Formula	Case	Functional	Remark	Calculated band gap (counting any defect levels) [eV]
polar orthorhombic (Pca21) HfO2 with Y on 6.25% of the cation sites and compensating vacancies on 1.56% of the O sites	clamped to the polar phase's (111) plane at -2% biaxial strain, in its own lowest orientation, one quasi-random Hf30Y2O63 cell	PBEsol	not checked against measurements	3.4